formula & symmetry & system & theory & remark & result \\
\hline
amorphous InGaZnO4 with a surface OH density of 6.9 nm⁻² & - & C atom (in C8H23N2Si; bonded to 3 H and C; one of 4 alike) of reacted SiH2(NEt2)2 (turned into C8H23N2Si (with H from the slab, on Ga and O)), coverage 0.43 per nm² & PBEsol ΔSCF on r2SCAN+rVV10 geometries & not checked against measurements; one small patch, and a learned potential made the glass; the surface is metastable, as it has a lower form; other products may be lower & core-level C 1s binding-energy shift (relative to C bonded to 3 H and C in gaseous SiH2(NEt2)2) -0.42 eV \\
zinc-blende BP & - & Ce_B center & DD-RSH-CAM & not checked against measurements & lowest stable charge 0.00 e \\
AlH3(N(CH3)3)* on mixed Al/Ru-terminated RuAl(110) & - & - & detailed balance with unit sticking on RPBE//rev-vdW-DF2 & the same calculation in rev-vdW-DF2 missed its lab check on binding energies & log10 of the desorption rate constant in s⁻¹ (200 °C) -11.5; log10 of the desorption rate constant in s⁻¹ (300 °C) -6.5; log10 of the desorption rate constant in s⁻¹ (400 °C) -3.1 \\
pristine (0001) facet of β-phase Si3N4 & - & C atom (in C8H21N2Si; bonded to 3 H and C; one of 4 alike) of reacted SiH2(NEt2)2 (split into C8H21N2Si (on N and Si) and H (on Si)), coverage 0.67 per nm² & r2SCAN ΔSCF on r2SCAN+rVV10 geometries & its lab check passed, but had no case like this; the surface is metastable, as it has a lower form; other products may be lower & core-level C 1s binding energy (from the vacuum level of the adsorbate-free surface, calibrated to one measured line) 290.86 eV \\
C2H4 adsorbed on Al-terminated D023-ZrAl3(110) & - & - & detailed balance with unit sticking on rev-vdW-DF2 & this method missed its lab check on binding energies & log10 of the desorption rate constant in s⁻¹ (200 °C) 6.1; log10 of the desorption rate constant in s⁻¹ (300 °C) 7.9; log10 of the desorption rate constant in s⁻¹ (400 °C) 9.1 \\
cubic Sc2O3 & - & Co_Sc center, on the 8a site with 6 O neighbours at a mean 2.12 Å & HSE06 & a charge may not be stable; the carriers may be the host's own; a further charge may be stable; this method missed its lab check & highest stable charge 4 e \\
4H-SiC & P63mc & B on C's site next to Mg on Si's site, 4H polytype, charge 0, spin 1/2, on the hexagonal site of Si and the quasi-cubic site of C, about C1 symmetry, nucleus: Si with 4 C at 1.86 to 1.89 Å, 1.86 Å from the atom with the most spin, the lower in isotropic coupling's size of 2 such & HSE06 & this charge is never the stable one; the isotropic part lacks core polarization & isotropic ²⁹Si hyperfine coupling a 25.9 MHz; axial ²⁹Si hyperfine coupling b (A∥ = a + 2b) 0.49 MHz \\
a-InGaZnO (In:Ga:Zn = 4:1:1) & - & Ga atom (bonded to 4 O; 3.96 Å from the defect) at an O vacancy holding one H (charge -1; as H on metal; the missing O was bonded to 4 In; nearest metals In at 1.8 Å, In at 2.1 Å, In at 2.5 Å, In at 2.5 Å and Ga at 3.4 Å) & HSE06 on r2SCAN geometries & such values missed their lab check; a learned potential made the glass; it may ionize in a larger cell; metals trap two of the electrons, and in HSE06 such forms are almost never as stable as charge +1 & quadrupole coupling C_Q of ⁷¹Ga 8.3 MHz \\
bare (0001)-oriented slab of hexagonal La2O3 & - & F atom (in C4F3; bonded to C; F-C 1.36 Å; one of 2 alike) of reacted hexafluorobutadiene (split into 3 × F (on La) and C4F3 (on La and O)), coverage 0.83 per nm² & r2SCAN ΔSCF on r2SCAN+rVV10 geometries & its lab check passed, but had no case like this; other products may be lower; a little less sure, as it converged slowly & core-level F 1s binding energy (from the vacuum level of the adsorbate-free surface, calibrated to one measured line) 691.43 eV \\
polar orthorhombic (Pca21) Hf0.5Zr0.5O2 with La on 3.12% of the cation sites and P on 3.12% of the cation sites & - & stress-free, one quasi-random Hf15Zr15LaPO64 cell, single domain, axis 1 the long one and 3 along the polarization as counted from fluorite & LDA & not checked against measurements & elastic constant C11 361 GPa; elastic constant C22 363 GPa; elastic constant C33 359 GPa; elastic constant C23 140 GPa; elastic constant C13 129 GPa; elastic constant C12 149 GPa \\
OH-terminated α-cristobalite SiO2(101) bearing 4.9 single Si–OH groups per square nanometer & - & Al atom (in C4H10AlO3; bonded to 2 C, and to 2 O of the surface) of the adsorbed product of the step O-AlEt2* + O3 → O-AlEt(CH2CH2-OOOH)* (earlier: AlEt3 monomer binds at O-H and loses Et as C2H6), coverage 0.61 per nm² & PBEsol ΔSCF on r2SCAN+rVV10 geometries & its lab check passed, but had no case like this; its calibration, in a metal, may not carry over; the product may have lower forms & core-level Al 2p3/2 binding energy (from the vacuum level of the adsorbate-free surface, calibrated to one measured line) 78.93 eV \\
gas-phase SiH3OCH3···AlH3 adduct formed prior to ligand exchange to SiH4 and AlH2(CH3O) & - & singlet & PW6B95-D3(BJ)//ωB97X-D3(BJ) & not checked against measurements & enthalpy at 298 K relative to the separated reactants -88.1 kJ/mol \\
monoclinic HfO2 & - & (Vac_O + Ba_Hf) complex, on the O site with 3 Hf neighbours at a mean 2.08 Å, net spin 0 μB at charge -2 and 1 μB at charge -3 & HSE06 & such values missed their lab check & relaxation energy (charge -2, from the geometry of charge -3) 0.82 eV; Huang Rhys factor (charge -2, from the geometry of charge -3) 21; effective phonon energy (charge -2, along the -2/-3 configuration coordinate) 31 meV; effective phonon energy (charge -3, along the -2/-3 configuration coordinate) 30 meV \\
formation of [PdI(H2O)3]⁺ from [Pd(H2O)4]²⁺ and I⁻ in water with loss of H2O & - & - & r2SCAN-D4/SMD//B3LYP-D4 with no outer waters & the same calculation in ωB97M-V/SMD missed its lab check; the method's mean absolute error on like measurements is 10.1 log units & log10 of the binding constant at 25 °C 16.2 \\
a shorted capacitor of tetragonal (P4mm) BaTiO3 (001) on SrO-ended SrRuO3(001) and under Al(001) & - & 17 cation planes thick, ending in TiO2, cubic perovskite SrRuO3 and fcc Al strained to fit the film, abrupt single-domain model, polarized away from the top interface, at the interface that the polarization points away from & r2SCAN+rVV10 & not checked against measurements; an electrode reconstructed & distance from the film's outermost cations to the electrode's first plane 2.13 Å; buckling of the electrode's first plane 0.01 Å; Bader charge of the nearer half of the electrode 6.36 e/nm²; mean Bader charge of the film's outermost O -1.47 e; greatest height of the film's O beyond its outermost cations 0.26 Å \\
a-InGaZnO (In:Ga:Zn = 2:3:1) & - & 36 Ga atoms, defect-free, quenched sample 5 & LAK on r2SCAN geometries & such values missed their lab check; a learned potential made the glass & mean size of the quadrupole coupling C_Q of ⁷¹Ga (over all) 14.8 MHz; mean size of the quadrupole coupling C_Q of ⁷¹Ga (over the 23 bonded to 4 O) 14.6 MHz; mean size of the quadrupole coupling C_Q of ⁷¹Ga (over the 13 bonded to 5 O) 15.1 MHz \\
the reaction CH3CH(CH3)NCHCH3* → CH3CH(CH3)NCCH3* + H* on Al-terminated NiAl(100) & - & - & rev-vdW-DF2 & not checked against measurements & reaction energy (each species adsorbed separately) -0.13 eV \\
In2O3 in the amorphous phase & - & O atom (neighbours In at 2.15 Å (which has 5 O), In at 2.16 Å (6 O), In at 2.16 Å (6 O), In at 2.33 Å (6 O); 2.38 Å from the defect) at interstitial H (charge -1; as H on metal; nearest metals In at 1.7 Å, In at 2.2 Å, In at 2.6 Å, In at 2.8 Å and In at 2.9 Å) & LAK ΔSCF on r2SCAN geometries & not checked against measurements; a learned potential made the glass; usually not the lowest form at this charge; without the cell's charged background, about 0.2 eV higher per unit of positive charge & core-level O 1s binding-energy shift (relative to its element's mean in the defect-free film) -0.34 eV \\
reaction RuCp2* → Ru(cyclo[CCHCHCHCH])(Cp)* + H* on Ru(10-15) precovered with 1.8 (Cp) per nm² & - & 1.69 nm² cell & harmonic transition-state theory on RPBE//rev-vdW-DF2 & an adsorbate's ring lies on the surface, and has nearly left its metal; may be too fast, as any rise to the separated fragments isn't counted; the reactant is unbound in this method, so this means little & log10 of the forward rate constant in s⁻¹ (200 °C) 10.2; log10 of the forward rate constant in s⁻¹ (300 °C) 10.8; log10 of the forward rate constant in s⁻¹ (400 °C) 11.1 \\
adsorbate-free W(110) & - & reacted SF4 (split into S (on W) and 4 × F (on W)), coverage 0.88 per nm² & r2SCAN on r2SCAN+rVV10 geometries & other products may be lower & work function with the adsorbate 4.97 eV \\
bare Cu(111) & - & C atom (in C8H13Pt; bonded to 3 C and Pt) of the adsorbed product of the step Pt(MeCp)Me3 → Pt(MeCp)Me2* + Me*, coverage 1.14 per nm² & r2SCAN ΔSCF on r2SCAN+rVV10 geometries & its lab check passed, but had no case like this; the product may have lower forms & core-level C 1s binding energy (from the Fermi level, calibrated to one measured line) 284.98 eV \\
a-InGaZnO (In:Ga:Zn = 10:1:1) & - & Zn atom (bonded to 4 O; 3.66 Å from the defect) at an O vacancy holding one H (charge -1; as H on metal; the missing O was bonded to 3 In and 1 Zn; nearest metals In at 2.1 Å, In at 2.1 Å, Zn at 2.2 Å, In at 2.6 Å and Zn at 3.7 Å) & HSE06 on r2SCAN geometries & such values missed their lab check; a learned potential made the glass; it may ionize in a larger cell; metals trap two of the electrons, and in HSE06 such forms are almost never as stable as charge +1 & quadrupole coupling C_Q of ⁶⁷Zn 21.4 MHz \\
clean (110) face of TiO2 in the rutile structure & - & C atom (in C5HF6O2; bonded to O and 2 C; one of 2 alike) of reacted hexafluoroacetylacetone (enol) (split into C5HF6O2 (on Ti) and H (on O)), coverage 0.87 per nm² & r2SCAN ΔSCF on r2SCAN+rVV10 geometries & its lab check passed, but had no case like this; other products may be lower & core-level C 1s binding energy (from the vacuum level of the adsorbate-free surface, calibrated to one measured line) 293.20 eV \\
H interstitial in an amorphous In-Ge mixed oxide (In:Ge = 5:1 by moles of metal) & - & mean over 10 sites with 2 In around the site, Fermi level at the conduction band minimum, against ½H2 & HSE06 & a learned potential made the glass; not checked against measurements & formation energy (charge -1, counting only the hydride at -1) 1.46 eV \\